According to r²SCAN+rVV10, a (001)-oriented ferroelectric PbTiO3 film (P4mm) sandwiched between short-circuited ruthenium-terminated RuAl(001) electrodes (16 cation planes thick, ending in TiO2 below and PbO above, CsCl-type RuAl strained to fit the film, abrupt single-domain model, polarized away from the top interface, planes counted from the interface that the polarization points away from) (remark: not checked against measurements; the electrode is strained by up to 8.0%) has a mean Bader charge per cation in cation plane 13 of 1.43 e, a mean Bader charge per cation in cation plane 14 of 2.28 e, a mean Bader charge per cation in cation plane 15 of 1.43 e and a mean Bader charge per cation in cation plane 16 of 1.96 e.